{"compound": "Cl5 Pt1 Ra1", "space_group": "C2/c", "method": "HSE06", "theoretical E_gap [eV]": 0.8}